{"formula": "sphalerite (zinc sulfide)", "case": "fluorine-for-sulfur substitution", "xc": "HSE06", "remark": "the host's gap may be too narrow; this method missed its lab check", "(+/-) level relative to the valence band maximum [eV]": 2.64, "(+/-) level's depth below the conduction band minimum [eV]": 0.74}
{"formula": "diamond cubic Si", "sg": "Fd-3m", "case": "N on Si's site next to interstitial C, net spin 1 μB at charge 0 and 0 μB at charge -1", "xc": "HSE06", "(0/-) level relative to the valence band maximum [eV]": 0.98, "(0/-) level's depth below the conduction band minimum [eV]": 0.16}
{"formula": "Mn interstitial in a-Al2O3", "case": "mean over cells' lowest sites", "xc": "r²SCAN+rVV10 on r²SCAN geometries", "remark": "not checked against measurements; a learned potential made the glass; an electronic state is unsure; charge or spin leaves the guest in some cells", "(+/0) level relative to the valence band maximum [eV]": 3.54}
{"formula": "sapphire (alumina)", "case": "carbon-for-aluminum substitution paired with a silicon-for-aluminum substitution, in its lowest form at each charge", "xc": "DD-r²SCAN", "remark": "not checked against measurements", "(2+/+) level relative to the valence band maximum [eV]": 5.27, "pressure derivative of the (+2/+1) level position above the valence-band maximum [meV/GPa]": -17, "d(E_C − E_T)/dp, +2/+1 level [meV/GPa]": 67}
{"formula": "orthorhombic silicon carbodiimide nitride (Si2CN4)", "sg": "No. 41", "case": "lanthanum-for-silicon substitution", "xc": "HSE06", "remark": "less sure for a partly filled d or f shell; the host's gap may be too narrow; not checked against measurements", "(3+/+) level relative to the valence band maximum [eV]": 0.34, "(3+/+) level's depth below the conduction band minimum [eV]": 5.44, "(+/0) level relative to the valence band maximum [eV]": 0.35, "(+/0) level's depth below the conduction band minimum [eV]": 5.43}
{"formula": "rutile SnO2", "sg": "P42/mnm", "case": "Zn on Sn's site next to interstitial H, in its lowest form at each charge", "xc": "HSEsol", "remark": "not checked against measurements", "(0/-) level relative to the valence band maximum [eV]": 0.90, "pressure derivative of the (0/-1) level position above the valence-band maximum [meV/GPa]": -3, "d(E_C − E_T)/dp, 0/-1 level [meV/GPa]": 56}
{"formula": "cubic InAl3P4", "sg": "No. 215", "case": "gold-for-aluminum substitution, an ordered alloy", "xc": "G0W0 from r²SCAN + r²SCAN relaxation energies", "remark": "spin-orbit coupling matters here, and is left out; less sure for a partly filled d or f shell; the host's gap may be too narrow; not converged with the cell's size; not checked against measurements", "(-/2-) level relative to the valence band maximum [eV]": 1.58}
{"formula": "monoclinic HfO2", "sg": "P21/c", "case": "In on Hf's site next to In on Hf's site, in its lowest form at each charge", "xc": "HSE06", "remark": "the pair may not be bound; its two charges lie on unlike sites or axes; not checked against measurements", "(0/2-) level relative to the valence band maximum [eV]": 1.30, "pressure derivative of the (0/-2) level position above the valence-band maximum [meV/GPa]": 6, "d(E_C − E_T)/dp, 0/-2 level [meV/GPa]": -5}